Computed values

* (101) surface of α-cristobalite SiO2 bearing 2.4 trimethylsiloxy and 2.4 OH groups per square nanometer, F atom (bonded to Ti; one of 4 alike) of intact adsorbed TiF4, coverage 0.61 per nm²: PBEsol ΔSCF on r2SCAN+rVV10 geometries (remark: not checked against measurements; one of several forms of this termination) core-level F 1s binding-energy shift (relative to F bonded to Ti in gaseous TiF4) -2.34 eV
* bare β-Si3N4(0001), N atom (in C6H14NSi; bonded to 2 C and Si) of reacted SiH3(NiPr2) (split into C6H14NSi (on N and Si), H (on Si) and 2 × H (on N)), coverage 0.67 per nm²: r2SCAN on r2SCAN+rVV10 geometries (remark: the surface is metastable, as it has a lower form; other products may be lower) Bader charge of N (ground state) -1.54 e, Bader charge of N (with the core hole, counting its charge) -1.33 e, adsorbate's gain of Bader electrons with the core hole (which overstates the charge transfer) 0.19
* CdTe, platinum interstitial defect: r2SCAN+rVV10 with HSE06 band edges (remark: a lower state may be missing; such peaks were too low in GaN) emission peak if radiative (electron capture at charge +1) 0.95 eV
* amorphous ternary oxide containing indium and zinc in a mole ratio of 1 to 5, Zn atom (neighbours O at 1.98, 1.99 and 2.01 Å; H at 1.66 Å; nearest metal Zn at 2.69 Å; 1.66 Å from the defect) at an O vacancy holding two H (charge +2; as one H on metal and a hydroxyl; the missing O was bonded to 4 Zn; nearest metals Zn at 1.9 Å, Zn at 2.0 Å, Zn at 2.2 Å, Zn at 2.4 Å and Zn at 2.7 Å): LAK on r2SCAN geometries (remark: such values missed their lab check; a learned potential made the glass) quadrupole coupling C_Q of ⁶⁷Zn 11.4 MHz, field-gradient asymmetry η 0.57
* AlN, nitrogen interstitial, net spin 1 μB at charge -2 and 0 μB at charge -3: HISS (remark: one charge is never the lowest (negative U); this method missed its lab check) transition level above valence band (-2/-3) 4.63 eV, transition level below conduction band (-2/-3) 1.98 eV
* rutile TiO2, osmium on the titanium site, charge +1, spin 3/2, about D2h symmetry, nucleus: O with 3 Ti at 1.89 to 2.01 Å, 4.61 Å from the atom with the most spin, mean of 4 alike: r2SCAN on HSE06 geometries (remark: in a test radical the isotropic part was over 25% off the all-electron value) isotropic ¹⁷O hyperfine coupling a -0.28 MHz, axial ¹⁷O hyperfine coupling b (A∥ = a + 2b) -0.20 MHz
* H2O adsorbate on Ru(0001) predosed with 2.9 tmm per square nanometre, 1.02 nm² cell, tmm: trimethylenemethane: r2SCAN+rVV10//rev-vdW-DF2 (remark: the same calculation in rev-vdW-DF2 missed its lab check on clean surfaces; it binds differently on the clean surface) change in adsorption energy from the clean surface (positive if weaker) 0.53 eV
* [La(C5H7O2)(OH)(H2O)4]⁺ in aqueous solution, distorted pentagonal bipyramidal, singlet, ligand bound by 2 carbonyl O; ligand, in any protonation state: acetylacetonate: B3LYP-D4/C-PCM with no outer waters highest harmonic wavenumber 3872 cm-1
* low-density amorphous InGaZnO4 (5.24 g/cm³) with one O atom replaced by F, mean over sites: DD-PBE0 (remark: a learned potential made the glass; not checked against measurements; some of its traps are shallow in r2SCAN, and may ionise in a larger cell) transition level below conduction band (+1/-1) 0.00 eV
* rhombohedral perovskite LaAlO3, erbium on the lanthanum site: DFT (r2SCAN) Bader charge of the Er atom (defect charge 0) 2.23 e
* dissociation of adsorbed COOH into adsorbed CO2 and H on Si/Ti-terminated C54 TiSi2(131) (a < b < c setting): harmonic transition-state theory on optB88-vdW//rev-vdW-DF2 (remark: the same calculation in rev-vdW-DF2 missed its lab check on barriers) log10 of the forward rate constant in s⁻¹ (200 °C) 9.8, log10 of the forward rate constant in s⁻¹ (300 °C) 10.3, log10 of the forward rate constant in s⁻¹ (400 °C) 10.7, log10 of the backward rate constant in s⁻¹ (300 °C, per site at unit coverages) 4.0
* tungstenite (WS2) in #194, carbon on the sulfur site, 2H polytype, at the measured lattice, charge -1, C3v symmetry, local vibrational mode: the highest of 2, 2-fold degenerate: DFT (r2SCAN) harmonic wavenumber 632 cm-1, harmonic wavenumber (from the fewer displacements used to compare functionals) 635 cm-1, harmonic wavenumber (¹³C in place of ¹²C at the defect's C) 608 cm-1
* the gas-phase protolysis SiH2I2 + (CH3)2NNH2 → SiHI2NHN(CH3)2 + H2: ωB97X-D3(BJ) activation entropy at 298 K and 1 bar (from separated reactants, singlet path) -182.8 J/(mol K), zero-point contribution to the activation enthalpy (from separated reactants, singlet path) -7.1 kJ/mol
* the reaction CH3OH* → CH2OH* + H* on Ir(111) precovered with 3.9 CO per nm², 1.03 nm² cell: harmonic transition-state theory on r2SCAN+rVV10//rev-vdW-DF2 (remark: the same calculation in rev-vdW-DF2 missed its lab check on clean surfaces' barriers; any barrier to entering the layer is left out) log10 of the reaction probability per collision from the gas (300 °C, if the layer doesn't block it) -3.7
* Sc/Cl co-substituted tetragonal ZrO2 of space group P42/nmc, with Sc on 6.25% of cation sites and Cl on 3.12% of anion sites, stress-free, one quasi-random Zr30Sc2O62Cl2 cell: hybrid DFT (HSE06) (remark: not checked against measurements; the tetragonal cell is distorted, and is tetragonal only on average) mean optical permittivity 4.65
* amorphous In-Ga oxide (In:Ga = 2:1), O atom (bonded to 1 In and 2 Ga; to 2 In and 2 Ga without the defect; 2.75 Å from the defect) at interstitial H (charge +1; as a hydroxyl; nearest metals In at 2.4 Å, In at 2.4 Å, In at 3.0 Å, Ga at 3.1 Å and Ga at 3.1 Å): DFT (r2SCAN) (remark: not checked against measurements; a learned potential made the glass; without the cell's charged background, about 0.2 eV higher per unit of positive charge; with the core hole its sign may differ) initial-state O 1s binding-energy shift (relative to its element's mean in the defect-free film) 0.46 eV, initial-state O 1s binding-energy shift (relative to the same atom without the defect) -0.39 eV
* amorphous ternary oxide containing indium and gallium in a mole ratio of 1 to 2, O atom (bonded to 3 In and 1 Ga; to 2 In and 1 Ga without the defect; 2.49 Å from the defect) at interstitial H (charge -1; as H on metal; nearest metals Ga at 1.7 Å, In at 2.1 Å, Ga at 2.5 Å, Ga at 3.1 Å and Ga at 3.4 Å): HSE06 on r2SCAN geometries (remark: such values missed their lab check; a learned potential made the glass; usually not the lowest form at this charge) quadrupole coupling C_Q of ¹⁷O 0.73 MHz
* bare Ag(111), ordered monolayer of the carboxylic acid C7H5F9O2 (R-COOH → RCOO* + ½ H2, R = 1H,1H,2H,2H-perfluorohexyl), 2.78 molecules per nm², 1 per cell: BEEF-vdW on rev-vdW-DF2 geometries (remark: this kind of calculation missed its lab check; such changes were mostly too negative) change in work function on coating 1.37 eV
* MgO, complex formed by scandium on the magnesium site and fluorine on the oxygen site, charge 0, spin 1, about Cs symmetry, nucleus: O with 6 Mg at 2.10 to 2.14 Å, 3.59 Å from the atom with the most spin, mean of 2 alike: hybrid DFT (HSE06) (remark: the ground state is unsure) principal ¹⁷O hyperfine value (smallest in size) -17.3 MHz, principal ¹⁷O hyperfine value (middle in size) -17.3 MHz, principal ¹⁷O hyperfine value (largest in size) -20.3 MHz, core-polarization part of the isotropic ¹⁷O hyperfine coupling 0.34 MHz
* WSi2 in #139, vacancy-mediated vanadium diffusion, on W's site, paired with a vacancy of W: RPBE on r2SCAN geometries (remark: not checked against measurements; an upper bound; activation energies built on it missed their lab check) migration barrier (within the (001) plane) 6.43 eV, upper bound on the migration barrier (in all three dimensions) 8.65 eV, top of the highest hop in which the guest moves (above the lowest guest-vacancy pair) 5.69 eV
* m-phase HfO2(001) on an amorphous SiO2 layer, O atom (bonded to 3 Hf at 2.02 to 2.09 Å; 2.5 Å from the defect's centre; 3.3 Å into the monoclinic HfO2 from the interface) at an O vacancy (charge -1; spin moment 1 μB; 2.5 Å into the monoclinic HfO2 from the interface) in a stack: PBEsol ΔSCF on HSE06 geometries (remark: atoms' shifts narrowly missed their lab check; one small model of the interface; the mean of any spin-split line) core-level O 1s binding-energy shift (relative to the mean line inside the monoclinic HfO2 without the defect) -0.50 eV
* zinc-blende GaAs in F-43m, Mn on Ga's site, charge -1, spin 5/2, about Td symmetry, nucleus: Ga with 4 As at 2.42 to 2.47 Å, 4.02 Å from the atom with the most spin, mean of 12 alike: hybrid DFT (HSE06) (remark: the isotropic part lacks core polarization) principal ⁶⁹Ga hyperfine value (smallest in size) 11.9 MHz, principal ⁶⁹Ga hyperfine value (middle in size) 12.1 MHz, principal ⁶⁹Ga hyperfine value (largest in size) 13.7 MHz
* substitutional Pt at a top-layer Si site of the Si/Ti-terminated TiSi(210) surface, axes b < c < a: rev-vdW-DF2 height of Pt above the clean surface's top atoms 0.10 Å, displacement of Pt from the lattice site 0.10 Å, distance from Pt to the nearest Si 2.46 Å, distance from Pt to the nearest Ti 2.56 Å, Bader charge of Pt -1.48 e, largest displacement of a host atom 0.08 Å
* polar orthorhombic HfO2 in #29, complex formed by an oxygen interstitial and zirconium on the hafnium site, charge -1, spin 1/2, about C1 symmetry, nucleus: Hf with 7 O at 2.05 to 2.22 Å, 2.07 Å from the atom with the most spin: hybrid DFT (HSE06) (remark: this charge is never the stable one; the electron may be partly the host's own; the isotropic part lacks core polarization) isotropic ¹⁷⁷Hf hyperfine coupling a -12.1 MHz, axial ¹⁷⁷Hf hyperfine coupling b (A∥ = a + 2b) -0.46 MHz
* In adatom on freestanding monolayer 1T-ZrSe2: rev-vdW-DF2 (remark: a shallow level, mostly set by the cell's size; depends on the cell's size; such values missed their lab check) transition level above valence band (+1/0) 0.29 eV, transition level below conduction band (+1/0) 0.17 eV, transition level relative to the vacuum level (+1/0) -5.47 eV
* clean (111) surface of rhodium, band of the Rh-C stretch of C bonded to Ni, O and Rh (mixed with the skeletal bend at Ni bonded to three C and three Rh; one mode per cell) at the reacting site after the step Ni(CO)4 → Ni(CO)3* + CO*, 1.0 nm² cell: rev-vdW-DF2 (remark: not checked against measurements; the product may have lower forms) infrared intensity (per cell, field normal to the surface) 1.7 km/mol
* the gas-phase oxidative addition RhH(CO)3 + HBr → RhH2Br(CO)3: r2SCAN-D4//ωB97X-D3(BJ) (remark: the same calculation in ωB97M-V missed its lab check on transition metals' reaction enthalpies) reaction enthalpy at 298 K -64.6 kJ/mol
* a free-standing (0001) film of 10 cation layers cut from wurtzite (P63mc) GaN, 2×2 cell, with 3 × (OH⁻ added on the positive face and H⁺ added on the negative face) per 35 Å² cell: one-shot HSE06 on r2SCAN+rVV10 orbitals and geometries (remark: this method missed its lab check; sensitive to the arrangement of H; the k-mesh can miss a band edge) ionisation energy (from the bulk band edge, polarization's positive face) 5.87 eV
* gaseous Ti(SMe)4, name: tetrakis(methanethiolato)titanium: binary-encounter-Bethe (BEB) theory on G0W0 levels//ωB97X-D3(BJ) (remark: not checked against measurements) total electron-impact ionization cross section at 70 eV 33.5 Å², total electron-impact ionization cross section at 100 eV 31.7 Å², total electron-impact ionization cross section at 200 eV 24.1 Å², total electron-impact ionization cross section at 500 eV 13.7 Å², total electron-impact ionization cross section at 1000 eV 8.21 Å²
* Si3H8 adsorbed on Si-terminated Mo3Si(110) precovered with 8.9 Si per nm², 1.35 nm² cell: r2SCAN+rVV10//rev-vdW-DF2 (remark: the same calculation in rev-vdW-DF2 missed its lab check on clean surfaces; it may split as it lands; it binds differently on the clean surface) change in adsorption energy from the clean surface (positive if weaker) 1.72 eV
* BP (space group F-43m) doped with Si to 1.3×10²¹ cm⁻³ (3.12% substitution of B), periodic array of neutral dopants, at the undoped r2SCAN lattice, no spin-orbit coupling: HSE06 on r2SCAN geometries (remark: this method missed its lab check) Fermi level above the valence band edge 2.165 eV, optical effective mass of the electrons 0.416 m_e, unscreened plasma energy 2.11 eV
* amorphous ternary oxide containing gallium and zinc in a mole ratio of 1 to 1, O atom (bonded to 1 Ga and 2 Zn at 1.85 to 1.93 Å), defect-free, quenched sample 3: HSE06 on r2SCAN geometries (remark: such values missed their lab check; a learned potential made the glass) quadrupole coupling C_Q of ¹⁷O 5.02 MHz